Calculated properties

r2SCAN predicts that hexagonal Sc₃HfN (space group P6₃/mmc, #194) has a bulk modulus B0 of 93 GPa.
r2SCAN+rVV10 predicts that monoclinic In₃Al₃SiS₈ (space group C2, #5) has a bulk modulus B0 of 32 GPa.
r2SCAN gives the tetragonal ScVN (110) surface (space group P4/nmm, #129) a vacuum work function of 3.05 eV.
PBEsol, at the ground state's structure predicts that orthorhombic CaGdLuO₄ (space group Pnma, #62) has an estimated depth of the Ce³⁺ 5d level below the conduction band edge of 0.19 eV.